| formula | symmetry | case | theory | remark | substitution energy [eV] |
|---|---|---|---|---|---|
| SnSiGe2 | P-4m2 | Pb substituting for Si (site 2 of 2), 1 in 6 | r²SCAN+SOC | doubtful: it includes the strain energy of another functional's geometry | 0.4 |
| Sr3CaO4 | Pm-3m, No. 221 | N dopant on an O site (next to 6 Sr), 1/16 substitution | r²SCAN+D4 | - | 6.0 |
| Y2Ge | P31m, No. 157 | As dopant on a Ge site (site 2 of 2), 1/9 substitution | DFT (PBEsol) | - | -0.8 |
| V5S8 | C2/m, No. 12 | Br dopant on a S site (site 2 of 3), 1/16 substitution | DFT (PBEsol) | - | 0.4 |
| Mo3VSeTe7 | P3m1, No. 156 | I dopant on a Te site (site 6 of 7), 1/21 substitution | DFT (LDA) | doubtful: it includes the strain energy of another functional's geometry | -0.7 |
| Be3Nb | R-3m | Hf substituting for Nb (16-fold site), 1 in 12 | DFT (r2SCAN) | - | 0.5 |
| Cs2CdSnCl6 | Fm-3m | I substituting for Cl, 1 in 18 | MS-PBEl | doubtful: it includes the strain energy of another functional's geometry | 0.9 |
| Sr2Rh2Ga3 | C2/m | Cu substituting for Rh, 1 in 8 | DFT (r2SCAN) | - | 1.1 |
| WNiAl2 | Fm-3m, No. 225 | Zn dopant on a Ni site, 1/8 substitution | PET-OMat-S (machine-learned potential) | - | 1.1 |
| Y2AuZn3Ga4 | C222 | Al substituting for Ga (site 1 of 3), 1 in 12 | hybrid DFT (HSE06) | - | 0.1 |
| Sc4Ir7Ge6 | Im-3m, No. 229 | Zn dopant on a Ge site, 1/12 substitution | r²SCAN+SOC | - | 0.9 |
| delafossite CuAlO2 | R-3m, No. 166 | Ru dopant on an Al site, 1/7 substitution | DFT (PBEsol) | - | 6.4 |